{"formula": "free-standing (-111) slab of monoclinic (P21/c) ZrO2 with 6 cation layers", "case": "2 H2O on each face, 2 La_Zr + 1 V_O per 44 Å² cell, dopants mid-film", "xc": "r²SCAN on r²SCAN+rVV10 geometries", "remark": "not checked against measurements; sensitive to the arrangement of H", "absolute value of the change in the vacuum potential jump on dopant incorporation [eV]": 0.32}